Calculated properties

reactant complex of the gas-phase protolysis Pt(CH3)CpCl2 + HCl → PtCpCl3 + CH4, singlet state
functional: ωB97X-D3(BJ)
H-C distance (bond that the reaction forms): 3.23 Å
H-C Mayer bond order (bond that the reaction forms): 0.00

the transition state of the gas-phase protolysis TaH3Cp2 + PH3 → TaH3(PH2)Cp + CpH, singlet path
functional: ωB97X-D3(BJ)
H-C distance (forming bond): 1.29 Å
H-C Mayer bond order (forming bond): 0.53

the transition state of the gas-phase protolysis Ni(CH2CHCH2)2 + CH3C(O)OH → Ni(CH2CHCH2)(CH3C(O)O) + CH3CHCH2, singlet path
functional: ωB97X-D3(BJ)
H-C distance (forming bond): 1.39 Å
H-C Mayer bond order (forming bond): 0.47

the product complex of the gas-phase protolysis Sc(Me-amd)Cp2 + HCl → Sc(Me-amd)CpCl + CpH, singlet; Me-amd: N,N'-dimethylacetamidinate
functional: ωB97X-D3(BJ)
H-C distance (bond that the reaction forms): 1.10 Å
H-C Mayer bond order (bond that the reaction forms): 0.90

product complex of the gas-phase protolysis NbCp(CO)4 + CH3OH → Nb(CH3O)(CO)4 + CpH, singlet state
functional: ωB97X-D3(BJ)
H-C distance (bond that the reaction forms): 1.10 Å
H-C Mayer bond order (bond that the reaction forms): 0.95

the transition state of the gas-phase protolysis SiF2(CH3)2 + HF → SiF3CH3 + CH4, singlet path
functional: ωB97X-D3(BJ)
H-C distance (forming bond): 1.32 Å
H-C Mayer bond order (forming bond): 0.46

product complex of the gas-phase protolysis Rh(EtCp)(cod) + HI → Rh(cod)I + EtCpH, singlet; EtCpH: 1-ethylcyclopentadiene, cod: 1,5-cyclooctadiene
functional: ωB97X-D3(BJ)
H-C distance (bond that the reaction forms): 1.09 Å
H-C Mayer bond order (bond that the reaction forms): 0.94

the product complex of the gas-phase protolysis Ni(CH2CHCH2)2 + CH3SH → Ni(CH2CHCH2)(CH3S) + CH3CHCH2, singlet
functional: ωB97X-D3(BJ)
H-C distance (bond that the reaction forms): 1.10 Å
H-C Mayer bond order (bond that the reaction forms): 0.96

transition state of the gas-phase protolysis Ti(N(CH3)2)3Cp + HI → Ti(N(CH3)2)3I + CpH, on the S = 0 spin surface
functional: ωB97X-D3(BJ)
H-C distance (forming bond): 1.15 Å
H-C Mayer bond order (forming bond): 0.74

the product complex of the gas-phase protolysis Ni(CH2CHCH2)Cp + CH3CH2OH → Ni(CH2CHCH2)(CH3CH2O) + CpH, singlet
functional: ωB97X-D3(BJ)
H-C distance (bond that the reaction forms): 1.10 Å
H-C Mayer bond order (bond that the reaction forms): 0.91